Computed values

At the PET-OMat-S (machine-learned potential) level, D022 Al₃Ta shows a lowest optical phonon at the zone centre (negative if imaginary) of 164.8 cm⁻¹.
At the DFT (PBEsol) level, rhombohedral Pb₂SSe [R3̄m] shows a volume of 27.0 Å³ per atom.
According to DFT (r2SCAN), orthorhombic LiAgBaSe₂ [Cmme] (remark: doubtful) has an electron effective mass of 0.23 electron masses.
According to DFT (PBEsol), orthorhombic Co₂La₂Mg [Cmmm] (in the ferromagnetic phase) has a calculated band gap of 0.00 eV.